Computed values

substitutional defect Ru_Se in an unsupported 2H-WSe2 sheet one monolayer thick; r2SCAN+rVV10 with spin–orbit coupling (remark: such values missed their lab check); (+/0) defect level above the top of the valence band -0.11 eV; (+/0) defect level below the bottom of the conduction band 1.52 eV; vacuum-referenced (+1/0) charge transition level -5.20 eV; (0/-) defect level above the top of the valence band 1.29 eV; (0/-) defect level below the bottom of the conduction band 0.12 eV; vacuum-referenced (0/-1) charge transition level -3.80 eV